| crystal | space group | theory | formation energy [eV/atom] |
|---|---|---|---|
| orthorhombic Li₂In₂Sn₂Sb₃As | Fmm2 | SevenNet-l3i5 (machine-learned potential) | -0.1 |
| monoclinic Y₃Al₅N₈ | Cm | GGA-PBEsol | -1.4 |
| orthorhombic InAgS | Cmme | PET-MAD-S 1.6 (machine-learned potential) | 0.0 |
| hexagonal Ag₂Cd | P6₃/mmc | PET-MAD-S 1.6 (machine-learned potential) | 0.1 |
| orthorhombic MgAg₂FeF₇ | Ima2 | PBE+U | -2.5 |
| orthorhombic HfTa₂Nb₂C₅ | Imm2 | PET-OMAD-S (machine-learned potential) | -0.8 |
| cubic La₂TiGaS₆ | Fm3̄m | SevenNet-l3i5 (machine-learned potential) | -1.3 |
| normal spinel MgGa₂O₄ | - | MACE-MPA-0+D3(BJ) (machine-learned potential) | -2.4 |